Computed values

Formula & System & Theory & Minimum Mo-Ag distance between adsorbate Mo and surface Ag [Å] & Minimum Cl-Ag distance between adsorbate Cl and surface Ag [Å] & Minimum O-Ag distance between adsorbate O and surface Ag [Å] & Largest Mo-Cl bond length change upon adsorption [Å] & Largest Mo-O bond length change upon adsorption [Å] \\
\hline
adsorbed MoO2Cl2 on bare Ag(111) & coverage 0.87 per nm², intact & r2SCAN+rVV10 & 2.85 & 2.71 & 2.38 & 0.344 & 0.049 \\